VSe2H, two-dimensional structure, 180°-twisted bilayer, Se-on-H stacking by rVV10 => bilayer E_bind per unit area 0.403 J/m²